Simulation summary

Calculations on the reaction [C2F3O2]* + MoO2Cl2 → Cl* + [C2F3O2]MoO2Cl at a full inhibitor layer of CF3COOH (bound by CF3COOH + NH2* → C2O2F3* + NH3; 3.4 per nm²) on a-Si3N4 with 4.3 NH2/nm² and 4.3 NH/nm² (1.16 nm² cell, gas at 10 Pa) with transition-state theory on optB88-vdW//r2SCAN+rVV10 (remark: not checked against measurements; its edge-sharing tetrahedra may be unusually reactive; one patch of a glass that a learned potential made; the slab has a lower form; with estimated vibrations) yield a lg(r_net / s⁻¹) per site, competing pathways excluded, T = 250 °C of -13.0, a lg(r_net / s⁻¹) per site, competing pathways excluded, T = 400 °C of -10.2 and a lg(r_net / s⁻¹) per site, competing pathways excluded, T = 550 °C of -8.4. With RPBE, we obtain for Ti5 cluster on Ru(0001) (unreacted with the surface) (remark: the same calculation in r2SCAN+rVV10 missed its lab check) an energy of the heaped or upright form less the flat-lying form of 3.21 eV. Calculations on the ligand redistribution SiH(CH3)3(g) + AlH3(g) → SiH2(CH3)2(g) + AlH2(CH3)(g) with transition-state theory with Eckart tunneling on ωB97M-V//ωB97X-D3(BJ) (remark: not checked against measurements) yield a log₁₀ of the rate coefficient in cm³ molecule⁻¹ s⁻¹ at 100 °C in the high-pressure limit of -25.2, a log₁₀ of the rate coefficient in cm³ molecule⁻¹ s⁻¹ at 200 °C in the high-pressure limit of -22.8, a log₁₀ of the rate coefficient in cm³ molecule⁻¹ s⁻¹ at 300 °C in the high-pressure limit of -21.2 and a log₁₀ of the rate coefficient in cm³ molecule⁻¹ s⁻¹ at 400 °C in the high-pressure limit of -20.0. With LAK on r2SCAN geometries, we obtain for a Ga atom (bonded to 5 O; 3.69 Å from the defect) at an O vacancy holding one H (charge +1; as H on metal; the missing O was bonded to 1 In, 1 Ga and 1 Zn; nearest metals Zn at 1.7 Å, Ga at 2.0 Å, In at 2.6 Å, Ga at 3.1 Å and Ga at 3.2 Å) in amorphous In-Ga-Zn oxide (In:Ga:Zn = 1:3:2) (remark: such values missed their lab check; a learned potential made the glass) a ⁷¹Ga quadrupolar coupling constant C_Q of -28.8 MHz. With scalar-relativistic CCSD(T), we obtain for an isolated neutral Cu–Sb atom pair (lowest electronic state found, relative to the separate atoms) (remark: not checked against measurements) a V(r = 2.2 Å) of -1.599 eV. Calculations on an unsupported (100) nanosheet comprising 6 cationic layers of orthorhombic Pca21-ZrO2 (polar axis c, at +3% biaxial strain, bare) with one-shot HSE06 on r2SCAN+rVV10 orbitals and geometries (remark: not checked against measurements; it may have no barrier to the lower form; only metastable; the k-mesh can miss a band edge) yield an EEA from the bulk CB edge on the high-vacuum-level side of the film of 2.91 eV and a bulk-based EA of the surface with the lower E_vac of 2.76 eV. With r2SCAN+rVV10, we obtain for pseudomorphic Hf on bare ZrN(100) (1 monolayer) a work function (WF) of 4.09 eV, a shortest distance between the first layer and substrate N atoms of 2.18 Å, a first-layer Bader charge per atom of 0.24 e, a magnitude of the Hirshfeld spin moment per top-layer atom of 0.66 μB and an Ed − EF of the surface layer of 1.69 eV. Calculations on orthorhombic ZrSi (Cmcm, no. 63) (stoichiometric crystal) with RPBE + transition-state theory with r2SCAN vibrations (remark: the same calculation in r2SCAN missed its lab check on diffusion in compounds; a lower path may exist) yield an Ea(Si, ∥ c, 300 °C) for net transport, non-tracer of 2.81 eV, a log₁₀ of the c-axis Si diffusivity for net mass transport (not the tracer diffusivity) in cm²/s at 100 °C of -39.9, a log₁₀ of the c-axis Si diffusivity for net mass transport (not the tracer diffusivity) in cm²/s at 300 °C of -26.6 and a log₁₀ of the c-axis Si diffusivity for net mass transport (not the tracer diffusivity) in cm²/s at 400 °C of -22.9. Calculations on a shorted capacitor of wurtzite Al0.86Sc0.14N (0001) between Cu(111) electrodes (8 cation planes thick, ordered alloy with zigzag chains of the rarer cation, fcc Cu strained to fit the film, abrupt single-domain model, planes counted from the interface that the polarization points away from) with r2SCAN+rVV10 (remark: not checked against measurements) yield a g(EF) for cation layer 7 of 0.0049 per eV per cation and a g(EF) for cation layer 8 of 0.028 per eV per cation. With r2SCAN meta-GGA, we obtain for InP (F-43m) with S on 6.25% of the P sites (1.2×10²¹ cm⁻³) (periodic array of neutral dopants, at the undoped r2SCAN+rVV10 lattice, site symmetry -43m) (remark: not checked against measurements) an average bond length around S of 2.626 Å, a displacement of the S atom from its ideal lattice site of 0.00 Å and a ⟨dNN⟩ of the replaced atom in the pure host of 2.549 Å. With r2SCAN meta-GGA, we obtain for N on O's site in amorphous In-Ga oxide (In:Ga = 1:5) (at an O site originally bonded to Ga at 1.85 Å, Ga at 1.90 Å, Ga at 1.91 Å) (remark: a learned potential made the glass; not checked against measurements, and a related check on crystals missed; one site in one model) a transition level ε(+1/−1) measured from the VBM of 0.79 eV. With PBEsol (partly with r2SCAN force constants) + T-matrix and Boltzmann transport, we obtain for substitutional Cr on the In site (Cr_{In}) in bixbyite In2O3 (C2-symmetric In site, charge +1, 2 unpaired electrons, no free-carrier scattering, 1e20 defects/cm³, 300 K, relaxation-time approximation) (remark: the same calculation in r2SCAN missed its lab check on dopants that give free carriers; the defect's scattering is probably a little low; leaves out scattering by the defect's spin or reorientation) a frequency at which the cumulative κL reaches 50% of its total of 1.5 THz and a mean free path below which phonons carry 50% of the heat of 130 nm.